Simulation summary

At the r2SCAN level, Ga-site-doped GaAs (F-43m) with 6.9×10²⁰ Si atoms per cm³ (3.12% of that sublattice) (periodic array of neutral dopants, at the undoped r2SCAN lattice) (remark: not checked against measurements; rough, as the carriers share unlike valleys) shows a calculated ΔE_g from dopant-induced strain only of -0.026 eV.
At the r2SCAN level, GaAs (F-43m) with a substitutional sulfur concentration of 1.4×10²¹ cm⁻³ (6.25% of the arsenic sublattice) (periodic array of neutral dopants, at the undoped r2SCAN lattice) (remark: not checked against measurements; rough, as the carriers share unlike valleys) shows a calculated ΔE_g from dopant-induced strain only of -0.045 eV.
According to r2SCAN, Sb-doped Ge (Fd-3m, 3.12 at.% substitutional Sb, 1.4×10²¹ cm⁻³) (periodic array of neutral dopants, at the undoped r2SCAN lattice) (remark: not checked against measurements; rough, as the carriers share unlike valleys) has a calculated ΔE_g from dopant-induced strain only of -0.075 eV.
According to r2SCAN, GaAs (F-43m) with a substitutional tellurium concentration of 1.4×10²¹ cm⁻³ (6.25% of the arsenic sublattice) (periodic array of neutral dopants, at the undoped r2SCAN lattice) (remark: not checked against measurements; rough, as the carriers share unlike valleys) has a calculated ΔE_g from dopant-induced strain only of -0.209 eV.
At the r2SCAN level, Ga-site-doped GaAs (F-43m) with 3.4×10²⁰ Cd atoms per cm³ (1.56% of that sublattice) (periodic array of neutral dopants, at the undoped r2SCAN lattice) (remark: not checked against measurements) shows a calculated ΔE_g from dopant-induced strain only of -0.025 eV.
At the r2SCAN level, GaAs (F-43m) with a substitutional nitrogen concentration of 1.4×10²¹ cm⁻³ (6.25% of the arsenic sublattice) (periodic array of neutral dopants, at the undoped r2SCAN lattice) (remark: not checked against measurements) shows a calculated ΔE_g from dopant-induced strain only of 0.308 eV.
According to r2SCAN, Tl-doped Ge (Fd-3m, 3.4×10²⁰ cm⁻³, 0.781 at.% substitutional Tl) (neutral dopants in a periodic supercell, undoped r2SCAN lattice parameters) (remark: not checked against measurements) has a calculated ΔE_g from dopant-induced strain only of -0.015 eV.
At the r2SCAN level, As-site-doped GaAs (F-43m) with 3.4×10²⁰ Bi atoms per cm³ (1.56% of that sublattice) (periodic array of neutral dopants, at the undoped r2SCAN lattice) (remark: not checked against measurements) shows a calculated ΔE_g from dopant-induced strain only of -0.044 eV.